First-principles data

Task: estimate the r²SCAN+rVV10 result for the band of the bend of OH bonded to Ta (mixed with the antisymmetric Ta-O stretch of OH bonded to Ta; the 3rd highest in wavenumber of 3 such; one mode per cell) at the reacting site before the step Ta-O-H* + HfCl4 → Ta-O-HfCl3* + HCl (earlier: TaCl5 binds at O-H and loses Cl as HCl, then H2O replaces the grafted group's Cl with OH, releasing HCl (four times)) on α-cristobalite SiO2(101) with 4.9 single silanols per nm² (1.6 nm² cell).
Answer: relative contribution of the named vibration to the band 54 %